First-principles data

According to PBEsol, Si: the Si(001) surface with 3 P and 3 H added, and 2 Si removed, structure cf1d51 has an energy difference ΔE with respect to the starting configuration of 0.03 eV.